Simulation summary

* CaY₂O₄ (Fd3̄m, cubic): G0W0@r2SCAN computed G0W0 band gap 6.51 eV